We ran DFT-HSE06 on wurtzite AlN alloyed with Sr and Ti at 12.5% and 12.5% of the cation sites, respectively (zero stress, one Al<sub>36</sub>Sr<sub>6</sub>Ti<sub>6</sub>N<sub>48</sub> special quasirandom structure (SQS), single-domain) (remark: not checked against measurements) and found that its elastic constant C<sub>11</sub> is 292 GPa, its elastic constant C<sub>12</sub> is 131 GPa, its elastic constant C<sub>13</sub> is 107 GPa, its elastic constant C<sub>33</sub> is 279 GPa and its elastic constant C<sub>44</sub> is 87 GPa.
We ran rev-vdW-DF2 on H abstraction from adsorbed 1,3-CHD by the Ru(10-11) surface to form cyclo[CH<sub>2</sub>CHCHCHCHCH]* and H* (chd: 1,3-cyclohexadiene) and found that its r(C···H) of the scissile bond in the transition structure is 1.39 angstrom, its absolute value of the transition-state imaginary frequency, frozen slab is 476 cm-1 and its net adsorbate charge at the transition state from Bader analysis is -0.34 e.
When an interstitial H2 molecule in amorphous In-Ga oxide (In:Ga = 1:5) (mean over sites beside voids, Fermi level at the conduction band minimum, against H2 gas) is calculated with DD-PBE0 (remark: a learned potential made the glass; not checked against measurements), the energy of formation at charge 0 with H<sub>2</sub> remaining intact is 0.25 eV.
When the Al(CH<sub>3</sub>)Cl* fragmentation step giving AlCl* + CH<sub>3</sub>* on an Mo(111) slab is calculated with harmonic transition-state theory on optB88-vdW//rev-vdW-DF2 (remark: the same calculation in rev-vdW-DF2 missed its lab check on barriers), the log10 of the forward rate coefficient in s⁻¹ at 200 °C is 9.5, the log10 of the forward rate coefficient in s⁻¹ at 300 °C is 10.3, the log10 of the forward rate coefficient in s⁻¹ at 400 °C is 10.8 and the log10(k<sub>rev</sub>/s⁻¹) at 300 °C, per site at unit coverages is 9.8.